Calculated properties

We ran r2SCAN on a Zn atom (bonded to 4 O; 3.34 Å from the defect) at an O vacancy holding one H (charge -1; as H on metal; the missing O was bonded to 3 In and 1 Ga; nearest metals Ga at 2.0 Å, In at 2.2 Å, In at 2.3 Å, In at 2.7 Å and In at 3.0 Å) in reduced-density amorphous InGaZnO4 (ρ = 5.53 g cm⁻³) (remark: such values missed their lab check; a learned potential made the glass; metals trap two of the electrons, and in HSE06 such forms are almost never as stable as charge +1) and found that its C_Q(⁶⁷Zn) is 16.5 MHz and its EFG asymmetry parameter η is 0.87.